Computed values

At the PBEsol level, Mg4GeSe4S [Cm] shows a mean distance from S to its 6 nearest neighbours of 2.664 Å and a mean distance from Se to its 6 nearest neighbours of 2.732 Å.